α-cristobalite SiO2(101) at a single-silanol coverage of 4.9 groups/nm², etch step (*O)3Ti(OH) + HF(g) → (*O)3TiF + H2O(g) (HF replacing OH; Ti in place of the reacting Si atom), in-plane cell area of 1.63 nm²; RPBE//r²SCAN+rVV10 (remark: not checked against measurements); energy of the separated products relative to the separated reactants: -0.58 eV; E(adsorbed products) − E(separated reactants): -0.94 eV; energy required to desorb the volatile reaction product: 0.36 eV
diamond cubic elemental silicon (space group Fd-3m, #227), F-As pair (F_i–As_Si), charge +1, spin 1/2, about Cs symmetry, nucleus: Si with 4 Si at 2.35 to 2.36 Å, 4.4 Å from the atom with the most spin; DD-PBE0 on HSE06 geometries (remark: this charge is never the stable one; probably depends on the cell's size; the isotropic part lacks core polarization); isotropic hyperfine constant a(²⁹Si): -24.6 MHz; anisotropic part b of the silicon-29 hyperfine interaction (where A∥ = a + 2b): -0.17 MHz
the reaction CH2C(O)CHC(CH)O* + O* → CH2C(O)CHC(C)O* + OH* on Rh(211); RPBE//rev-vdW-DF2; activation energy E_a (reference: reactants adsorbed separately): 1.42 eV
Al3Os2 (space group I4/mmm, #139), anti-site disordering, long-range order parameter 0.75, where 1 is ordered and 0 random, begun with parallel moments; DFT (PBEsol); average magnitude of the atomic magnetic moments: 0.01 μ_B; largest local magnetic moment magnitude: 1.00 μ_B
AlH2F/Mo(110); rev-vdW-DF2 (remark: this method missed its lab check; some starts fell apart, so it may be short-lived); ΔE_ads (negative for stable adsorption): -3.00 eV; formation energy relative to Al(s), HF(g) and H2(g): -3.44 eV
low-density non-crystalline InGaZnO4 (mass density 5.24 g/cm³), O atom (bonded to 2 Ga and 1 Zn; 2.91 Å from the defect) at an O vacancy holding one H (charge +1; as H on metal; the missing O was bonded to 2 In and 1 Zn; nearest metals In at 2.0 Å, In at 2.1 Å, Zn at 2.2 Å, Zn at 3.1 Å and Ga at 3.2 Å); r2SCAN meta-GGA (remark: not checked against measurements; a learned potential made the glass; without the cell's charged background, about 0.2 eV higher per unit of positive charge; with the core hole its sign may differ); initial-state oxygen 1s core-electron binding energy minus its mean value in the film without defects: -0.05 eV; defect-induced initial-state shift in the O 1s binding energy of the same atom: 0.22 eV
polar orthorhombic (Pca21) Hf0.5Zr0.5O2, (011) film at 0% biaxial strain, one quasi-random Hf16Zr16O64 cell; DFT (PBEsol) (remark: not checked against measurements); a-axis lattice parameter: 5.242 Å; b lattice parameter: 5.034 Å; c-axis lattice constant: 5.056 Å
Mo(NH2)Br* → MoBr* + NH2* on the Mo/N-terminated β-Mo2N(001) surface; harmonic transition-state theory on rev-vdW-DF2 (remark: this method missed its lab check on barriers; the program warned about an electronic state); log10 k_f(200 °C) in s⁻¹: 0.9; log10 k_f(300 °C) in s⁻¹: 3.1; log10 k_f(400 °C) in s⁻¹: 4.6; log10(k_rev/s⁻¹) at 300 °C, per site at unit coverages: 8.8
gas-phase reaction Zn(iPr)Cl → ZnHCl + propene; transition-state theory on ωB97M-V//PBE0-D3(BJ) (remark: not checked against measurements); log10 k∞ (s⁻¹) at 200 °C: -10.8; log10 k∞ (s⁻¹) at 300 °C: -6.5; log10 k∞ (s⁻¹) at 400 °C: -3.5
NH2/NH-terminated β-Si3N4(0001) (6.0 NH2 nm⁻², 6.0 NH nm⁻²), band of the rock of SiH3 bonded to N (the lower in wavenumber of 2 such; one mode per cell) at the reacting site after the step N-H* + SiH3(NiPr2) → N-SiH3* + HNiPr2, simulation cell of 1.5 nm²; r²SCAN+rVV10 (remark: not checked against measurements; the product may have lower forms); infrared intensity I_⊥ (per cell, field perpendicular to the surface plane): 1.6 km/mol
the reaction CH2CH* → CH2* + CH* on Ru(10-15); harmonic transition-state theory on optB88-vdW//rev-vdW-DF2 (remark: the same calculation in rev-vdW-DF2 missed its lab check on barriers); log10 k_f(200 °C) in s⁻¹: 2.8; log10 k_f(300 °C) in s⁻¹: 4.7; log10 k_f(400 °C) in s⁻¹: 6.0; log10(k_rev/s⁻¹) at 300 °C, per site at unit coverages: 1.0
carborundum (space group P6_3mc, #186), Se occupying the Si lattice site at a (4,4)-type quadruple Shockley fault lying in the (0001) plane, 4H, Zhdanov sequence towards the Si face, q = 0; r²SCAN (VASP) (remark: not checked against measurements; a lower structure may be missing); segregation energy E_seg from a cubic site in the bulk to the site nearest the stacking-fault plane (negative values indicate attraction): 0.211 eV; energy of segregation from the cubic site of the bulk crystal to the preferred site close to the fault (negative when bound): -0.036 eV
a-InGaZnO (In:Ga:Zn = 1:2:1), O atom (bonded to 2 In and 1 Ga at 1.83 to 2.27 Å), pristine, quenched model 3; HSE06 on r²SCAN geometries (remark: such values missed their lab check; a learned potential made the glass); ¹⁷O quadrupolar coupling constant C_Q: 4.15 MHz
clean Ir(111), B atom (in BH; bonded to H, and to 3 Ir of the surface) of reacted BH3 (split into BH (on Ir) and 2 × H (on Ir)), adsorption density 0.98 nm⁻²; RPBE ΔSCF on r²SCAN+rVV10 geometries (remark: not checked against measurements; other products may be lower); boron 1s core-electron binding energy shift (ΔCEBE) from B bonded to 3 H in gaseous BH3, after addition of the work function of the surface without adsorbate: -4.08 eV
zinc-blende boron monophosphide (space group F-43m, #216), Sn dopant on a P site (Sn_P); DD-RSH-CAM (remark: this charge state isn't settled); nearest-neighbour Sn–B distance, charge state +1: 2.13 Å; displacement of Sn from the lattice site in charge state +1: 0.05 Å
an N vacancy near the interface of Si3N4 on the polar faces of Al0.25Ga0.75N, 1.5 Å into the amorphous Si3N4 from interface 1, the metal face, (0001), of Al0.25Ga0.75N against Si3N4, total charge +2, reaction: H in the N vacancy → the vacancy + H on a nearby anion; HSE06 hybrid DFT (remark: one path at one site in one model; not checked against measurements); E_TS − E_IS: 1.53 eV; reverse barrier: 2.40 eV; reaction energy ΔE_r (E_FS − E_IS): -0.87 eV
gaseous ZrI2, name: zirconium diiodide; r²SCAN-D4//ωB97X-D3(BJ) (remark: not checked against measurements; a ground state's spin is unsure); adiabatic EA: 1.51 eV
gaseous SiCl3Br, name: bromotrichlorosilane; ωB97M-V//ωB97X-D3(BJ); IE_v: 11.23 eV; AIE: 10.79 eV
sinoite (disilicon dinitride oxide), Sb dopant on a Si site (Sb_Si), charge 0, spin 1/2, about C1 symmetry, nucleus: N with 2 Si at 1.69 Å and 1 Sb at 2.02 Å, 2.02 Å from the atom with the most spin; HSE06 hybrid DFT; ¹⁴N A-tensor eigenvalue of smallest magnitude: 40.8 MHz; principal component of A(¹⁴N) with the second-largest magnitude: 41.0 MHz; A(¹⁴N) principal value (largest in magnitude): 76.1 MHz; core-polarization correction to the ¹⁴N Fermi-contact hyperfine coupling: -11.0 MHz
a-InGaZnO (In:Ga:Zn = 5:1:6), O atom (of a hydroxyl; neighbours Zn at 2.09 Å (which has 4 O), In at 2.32 Å (6 O), In at 2.39 Å (5 O); H at 0.968 Å; 0.97 Å from the defect) at interstitial H (charge +1; as a hydroxyl; nearest metals Zn at 2.6 Å, In at 2.7 Å, In at 2.7 Å, In at 2.9 Å and Zn at 2.9 Å); r²SCAN ΔSCF (remark: a learned potential made the glass; without the cell's charged background, about 0.2 eV higher per unit of positive charge); O 1s core-level shift (CLS) from the mean O binding energy in the pristine film: 1.94 eV
the reaction Ti(CH3)Cl3* → Ti(CH3)Cl2* + Cl* on Al-terminated γ-TiAl(110); harmonic transition-state theory on r²SCAN+rVV10//rev-vdW-DF2 (remark: the same calculation in rev-vdW-DF2 missed its lab check on barriers; the energy of spin polarization is rev-vdW-DF2's; the slab's lower magnetic state isn't used); log10(k_rev/s⁻¹) at 300 °C, per site at unit coverages: 12.3
Si–C bond cleavage in the SiC or SiCO cluster model Si(OH)2F-CH2SiH3 by OH⁻ in aqueous solution, microsolvated by 3 extra waters, 1 mol/L etchant, associative route; PBE0-D3(BJ)/SMD//B3LYP-D4 (remark: this method missed its lab check); free energy of activation ΔG_act (25 °C, max. rise from reactants or any prior minimum): 116.3 kJ/mol; log10(k_Eyring/s⁻¹) per bond at 25 °C with 1 mol/L etchant: -7.6
gas-phase ion-pair formation e⁻ + MoCl3(OMe) → MoCl3⁻ + OCH3⁺ (rearranged) + e⁻; ωB97M-V//ωB97X-D3(BJ) (remark: not checked against measurements); 0 K thermochemical threshold energy: 7.84 eV
reaction of adsorbed Si3H8 with adsorbed I to form adsorbed SiH3SiH2SiH2 and adsorbed HI on the Si-terminated (10-12) facet of NbSi2; rev-vdW-DF2 (remark: this method missed its lab check; no saddle was found on the path); barrier along the proposed path, relative to the separately adsorbed reactants: 1.49 eV